First-principles data

formula	symmetry	theory	net magnetization [μB per atom]
ZrNiP2	P4/nmm	r2SCAN	0.00
MgAl2Si2As2	R-3m	HSE06+D3	0.00
La2B4O9	P-1	r2SCAN	0.00
YTh5	P-3m1	LDA	0.00
MgSi5P2	P-4m2	r2SCAN	0.00
MgRhIn2	Fm-3m	r²SCAN+rVV10	0.00
NaCuP2O6	C2/c	r2SCAN	0.00
TiMo2B4	Immm	r2SCAN	0.00